Crystal, Theory, C-F separation at the saddle point for the dissociating bond [Å], Magnitude of the imaginary frequency at the transition state in the rigid-slab approximation [1/cm], net Bader charge on the adsorbate in the activated complex [e], "ZPE correction to E_a,fwd [eV]"
the reaction CF2O* → CFO* + F* on Cu(111), rev-vdW-DF2, 1.69, 210, -0.96, -0.08